With rev-vdW-DF2, we obtain for the band of the Si-O stretch of OH bonded to Si (mixed with the bend of OH bonded to Si; motion of the slab's own bonds; 4 modes per cell) at the reacting site before the step O-H* + RuCp2 → O-Ru(C5H5)* + CpH on SiO2(101) (α-cristobalite, 4.9 single silanols/nm²) (computational cell 1.6 nm² in area) (remark: such values missed their lab check in r2SCAN+rVV10) an intensity-weighted ⟨ν̃_harm⟩ of 893 cm⁻¹.
Calculations on the tin-nitrogen pair (SnSi–NSi) in Si-I (charge -1, Cs but nearly C3v symmetry, local vibrational mode: the 2nd highest of 2) with HSE06 at r2SCAN's lattice yield a harmonic wavenumber for a supercell of 64 lattice sites with single-k-point sampling of 650 cm⁻¹.
With rev-vdW-DF2, we obtain for the band of the rock of CH3 bonded to N (the 2nd highest in wavenumber of 4 such; one mode per cell) at the reacting site after the step N-H* + SiMe2(NMe2)2 → N-SiMe2(NMe2)* + HNMe2 on β-phase Si3N4 (0001) surface with areal densities of 6.0 NH2/nm² and 6.0 NH/nm² (computational cell 1.5 nm² in area) (remark: such values missed their lab check in r2SCAN+rVV10; the product may have lower forms) a harmonic vibrational frequency of 1130 cm⁻¹.
Calculations on the tin-silicon pair (SnHf–SiHf) in monoclinic HfO2 (P2_1/c) (charge +1, C1 symmetry, local vibrational mode: the 2nd highest of 3) with r2SCAN (remark: its lab check passed, but had no case like this) yield a harmonic frequency of 884 cm⁻¹, a harmonic frequency with the defect's ²⁸Si replaced by ³⁰Si of 876 cm⁻¹ and a harmonic frequency ω with an O atom 1.66 Å away from the defect's Si labeled as ¹⁸O instead of ¹⁶O of 866 cm⁻¹.
With HSE06 at r2SCAN's lattice, we obtain for the hydrogen-indium pair (H(i)–In(Ga)) in monoclinic Ga2O3 (charge +1, at a 6-fold site of Ga, C1 symmetry, local vibrational mode: the 3rd highest of 3, a bend or wag of H across its bond to O) (remark: may lie within the host's longitudinal optical band) a harmonic wavenumber for a supercell of 80 lattice sites with single-k-point sampling of 856 cm⁻¹.
Calculations on interstitial H next to interstitial H in monoclinic ZrO2 (P21/c) (charge 0, C1 symmetry, local vibrational mode: the 3rd highest of 4, a rattling of H2 mixed with its rotation, which is far from harmonic) with r2SCAN yield a harmonic frequency of 1061 cm⁻¹.
With r2SCAN+rVV10, we obtain for the band of the bend of GeH bonded to four Ge (2 modes per cell) at the reacting site after the step GeH3* → GeH* + H2(g) (at two bonded surface atoms (Ge-GeH3 and Ge-H)) on Ge(110) with adsorbed H covering the rest of the surface (computational cell 1.4 nm² in area) (remark: the product may have lower forms) an intensity-weighted ⟨ν̃_harm⟩ of 566 cm⁻¹ and a harmonic freq. (deuterated, H → D) of 406 cm⁻¹.
With rev-vdW-DF2, we obtain for the band of the Ru-C stretch of CH bonded to two C and Ru (mixed with the Ru-N stretch of NH bonded to C and Ru; the lower in wavenumber of 2 such; one mode per cell) at the reacting site after the step aniline → NHPh* + H* (aniline dissociates at a bond to H) on bare Ru(0001) (1.0 nm² cell) (remark: such values missed their lab check in r2SCAN+rVV10; the product may have lower forms) a harmonic vibrational frequency of 448 cm⁻¹.
With PBEsol, we obtain for the band of the C-H stretch of CH3 bonded to O (one mode per cell) at the reacting site after the step O-H* + Hf(OMe)4 → O-Hf(OMe)3* + MeOH on surface-hydroxylated α-Al2O3(0001) with bridge-bonded OH at an areal density of 15.3 nm⁻² (computational cell 1.4 nm² in area) (remark: such values missed their lab check in r2SCAN+rVV10; the product may have lower forms) a harmonic vibrational frequency of 2915 cm⁻¹.
With r2SCAN, we obtain for the hydrogen-vacancy pair (H(i)–v(Si)) in 4H-SiC (4H polytype, charge -1, C3v symmetry, local vibrational mode: the highest of 3, mainly a stretch of C-H) (remark: the ground state's spin is unsure) a harmonic frequency of 3018 cm⁻¹, a wavenumber ν̃ in the harmonic approximation for ²H on the defect's H site of 2213 cm⁻¹ and a harmonic frequency with ¹³C replacing one ¹²C atom 1.10 Å from the defect's H of 3010 cm⁻¹.
Calculations on the hydrogen-hydrogen pair (H(i)–H(i)) in alpha-GaN (charge 0, C3v symmetry, local vibrational mode: the 2nd highest of 3, mainly a rattling of the whole H2 molecule, 2-fold degenerate) with r2SCAN yield a harmonic frequency of 1174 cm⁻¹, a harmonic vibrational wavenumber (fewer displacements, as in the comparison of functionals) of 1177 cm⁻¹ and a harmonic LVM frequency ω after D substitution of both H atoms in the defect of 857 cm⁻¹.
With ωB97X-D3(BJ), we obtain for gaseous GaHCl2⁺ (doublet, cation of: dichlorohydridogallium) a harmonic frequency 1 of 6 (lowest to highest) of 207 cm⁻¹, a harmonic frequency 2 of 6 (lowest to highest) of 269 cm⁻¹, a harmonic frequency 3 of 6 (lowest to highest) of 441 cm⁻¹, a harmonic frequency 4 of 6 (lowest to highest) of 448 cm⁻¹, a harmonic frequency 5 of 6 (lowest to highest) of 487 cm⁻¹ and a harmonic frequency 6 of 6 (lowest to highest) of 2194 cm⁻¹.